Crystal & Space group & Case & Method & Result \\
\hline
LaPtSn$_2$Si & I4mm & lattice fixed to that of LaPtGe$_2$Si & r2SCAN+SOC & DOS within ~0.2 eV of E$_F$ 0.262 states/eV per atom \\
CaBi2HfO6 & P-6m2 & - & SevenNet-l3i5 (machine-learned potential) & mean atomic volume 16.1 Å3/atom \\